{"formula": "Fe5Ga", "sg": "C2/m", "case": "no spin", "xc": "r2SCAN meta-GGA", "electronic density of states near the Fermi level (within about 0.2 eV) [states/eV per atom]": 1.414, "ΔE relative to the FM-initialized calculation [meV per Fe atom]": 831.9}
{"formula": "SrCuZnGe2", "sg": "I-4m2, #119", "xc": "r2SCAN+SOC", "electronic density of states near the Fermi level (within about 0.2 eV) [states/eV per atom]": 0.216}
{"formula": "Hf2VSi2", "sg": "P4/mbm", "xc": "OFR2", "electronic density of states near the Fermi level (within about 0.2 eV) [states/eV per atom]": 0.483}
{"formula": "Ti3Al7", "sg": "C2/m, #12", "case": "-2.4% biaxial strain in the (001) plane", "xc": "r2SCAN meta-GGA", "electronic density of states near the Fermi level (within about 0.2 eV) [states/eV per atom]": 0.439, "E_strain [meV atom⁻¹]": 15.68, "average in-plane stress (tensile positive) [GPa]": -6.678}
{"formula": "rocksalt cadmium telluride", "case": "-0.75% biaxial strain in the (110) plane", "xc": "r2SCAN meta-GGA", "electronic density of states near the Fermi level (within about 0.2 eV) [states/eV per atom]": 0.408, "Fermi velocity averaged over the Fermi surface [10⁵ m/s]": 5.094, "E_strain [meV atom⁻¹]": 1.017, "average in-plane stress (tensile positive) [GPa]": -0.651}
{"formula": "Mg7Sn", "sg": "P-6m2, #187", "xc": "vdW-DF2", "remark": "doubtful", "electronic density of states near the Fermi level (within about 0.2 eV) [states/eV per atom]": 0.445}
{"formula": "Ti5ZnGe2", "sg": "I4/mmm", "xc": "DFT (PBEsol)", "electronic density of states near the Fermi level (within about 0.2 eV) [states/eV per atom]": 0.984}
{"formula": "Cu2AsCl", "sg": "P3m1, #156", "case": "at 1.5 GPa", "xc": "r2SCAN+D3(BJ)", "electronic density of states near the Fermi level (within about 0.2 eV) [states/eV per atom]": 0.373, "Fermi velocity averaged over the Fermi surface [10⁵ m/s]": 4.991}
{"formula": "Ti2Sn", "sg": "P6_3/mmc, #194", "xc": "LAK", "electronic density of states near the Fermi level (within about 0.2 eV) [states/eV per atom]": 0.421}
{"formula": "Ta7W", "sg": "C2/m, #12", "case": "+2.25% shear strain between [010] and [001]", "xc": "DFT (PBEsol)", "electronic density of states near the Fermi level (within about 0.2 eV) [states/eV per atom]": 1.113, "E_strain [meV atom⁻¹]": 1.837, "τ_shear [GPa]": 1.624}
{"formula": "Co2PtPd", "sg": "P4/mmm, #123", "case": "+1% uniaxial strain along [001], other dimensions held", "xc": "DFT-LDA", "electronic density of states near the Fermi level (within about 0.2 eV) [states/eV per atom]": 1.159, "spin polarization ratio near the Fermi energy [%]": -66.71, "largest atomic spin magnetic moment [Bohr magnetons]": 1.856, "magnetocrystalline anisotropy energy (MAE, easy axis positive) [meV atom⁻¹]": 0.466, "magnetocrystalline anisotropy constant K (K > 0 for an easy axis) [MJ/m³]": 5.935, "orbital part of the moment on the most strongly magnetic element [Bohr magnetons]": 0.101}
{"formula": "CsCl-type ReAl", "case": "on the lattice of MnAl", "xc": "r2SCAN meta-GGA", "electronic density of states near the Fermi level (within about 0.2 eV) [states/eV per atom]": 0.994, "Fermi velocity averaged over the Fermi surface [10⁵ m/s]": 5.893}